Computed values

r²SCAN gives Co2AuTe4 in Fd-3m, cubic an electrons per atom (filled shells, Co 3d) of 8.0, a band centre from the Fermi level (filled shells, Co 3d) of -1.70 eV, an electrons per atom (filled shells, Au 5d) of 9.7, a band centre from the Fermi level (filled shells, Au 5d) of -4.63 eV, an electrons per atom (filled shells, Te 5s) of 1.8 and a band centre from the Fermi level (filled shells, Te 5s) of -11.84 eV. r²SCAN predicts that NaPaOSe2 in Cmcm, orthorhombic has an electrons per atom (filled shells, Pa 6d) of 2.0, a band centre from the valence band top (filled shells, Pa 6d) of -3.64 eV, an electrons per atom (filled shells, Pa 5f) of 1.6, a band centre from the valence band top (filled shells, Pa 5f) of -2.19 eV, an electrons per atom (filled shells, O 2p) of 4.5 and a band centre from the valence band top (filled shells, O 2p) of -4.19 eV. r2SCAN+U gives TiNbO4 in Cmmm, orthorhombic an electrons per atom (filled shells, Ti 3d) of 2.0, a band centre from the Fermi level (filled shells, Ti 3d) of -4.73 eV, an electrons per atom (filled shells, Nb 4d) of 2.6, a band centre from the Fermi level (filled shells, Nb 4d) of -6.29 eV, an electrons per atom (filled shells, O 2p) of 4.9 and a band centre from the Fermi level (filled shells, O 2p) of -5.51 eV. r²SCAN predicts that PdCuAl2 in Fm-3m, cubic has an electrons per atom (filled shells, Pd 4d) of 9.4, a band centre from the Fermi level (filled shells, Pd 4d) of -4.54 eV, an electrons per atom (filled shells, Cu 3d) of 9.7, a band centre from the Fermi level (filled shells, Cu 3d) of -4.10 eV, an electrons per atom (filled shells, Al 3p) of 2.4 and a band centre from the Fermi level (filled shells, Al 3p) of -4.49 eV.